Q: What does GGA-PBEsol give for ferroelectric LiNbO3 [R3c]?
A: The lowest optical phonon at the zone centre (negative if imaginary) is 149.1 cm⁻¹ and the mean electronic relative permittivity is 5.482.
As measured, it has an electronic permittivity of 4.5 (single crystal, at 1060 nm, square of refractive index at 1.06 um).

Q: What does GGA-PBEsol give for half-Heusler FeVSb?
A: The lowest optical phonon at the zone centre (negative if imaginary) is 221.5 cm⁻¹.

Task: estimate the PET-OMat-S (machine-learned potential) result for indium monobismuthide [#129] (-1.2% strain applied along the [001] axis).
Answer: lowest optical phonon at the zone centre (negative if imaginary) 29.18 cm⁻¹

Q: What does MACE-MPA-0 (machine-learned potential) give for Fe2Ni2Co [#139]?
A: The lowest optical phonon at the zone centre (negative if imaginary) is 155.1 cm⁻¹.

Q: What does GGA-PBE give for Sn3ZrS8 [#166]?
A: The lowest optical phonon at the zone centre (negative if imaginary) is -25.56 cm⁻¹.

Task: estimate the MACE-MPA-0 (machine-learned potential) result for zinc tin trioxide [#155].
Answer: lowest optical phonon at the zone centre (negative if imaginary) 85.39 cm⁻¹

Q: What does GGA-PBEsol give for anatase TiO2 [I41/amd] (+1% biaxial strain in the (001) plane)?
A: The lowest optical phonon at the zone centre (negative if imaginary) is 114.2 cm⁻¹.

Task: estimate the GGA-PBE result for FeTeSe [#31] (-1.5% strain applied along the [010] axis).
Answer: lowest optical phonon at the zone centre (negative if imaginary) 122.4 cm⁻¹